With r²SCAN, we obtain for RuAl (Pm-3m) (in tension along [211], other stresses relaxed) (remark: run without spin, though a magnetic state lies lower at the highest stress) a distance between the Ru-Al neighbours that the load stretches most (at 12.5% tensile strain) of 2.858 Å.